| crystal | case | functional | remark | log10(k/s⁻¹) from the adsorbed state at 250 °C |
|---|---|---|---|---|
| a-Si3N4 with an areal density of 4.3 per nm² for NH2 and 4.3 per nm² for NH | reaction [CHO2]* + Ru(EtCp)2 → EtCp* + [CHO2]Ru(EtCp) (Ru(EtCp)2 = bis(ethylcyclopentadienyl)ruthenium) at a full inhibitor layer of HCOOH (bound by HCOOH + NH2* → CHO2* + NH3; 4.3 per nm²), less one molecule per cell,, lateral cell area 1.16 nm², under 10 Pa of gas | transition-state theory on rev-vdW-DF2//r2SCAN+rVV10 | not checked against measurements; a higher saddle may lie on the way; crowded by its periodic images; from a constrained structure, not a true saddle; its edge-sharing tetrahedra may be unusually reactive; one patch of a glass that a learned potential made; the slab has a lower form; with estimated vibrations | -26.3 |
| a-SiO2 in the dried state (surface concentration of free OH: 1.4/nm²) with Si sites that are strained and exposed | reaction [C4H9S]* + HfCl4 → Cl* + [C4H9S]HfCl3 at a full inhibitor layer of butanethiol (bound by BuSH → C4H9S* + H*; 0.7 per nm²), lateral cell area 1.45 nm², under 10 Pa of gas | transition-state theory on rev-vdW-DF2//r2SCAN+rVV10 | not checked against measurements; one patch of a glass that a learned potential made; the slab has a lower form; with estimated vibrations | -1.1 |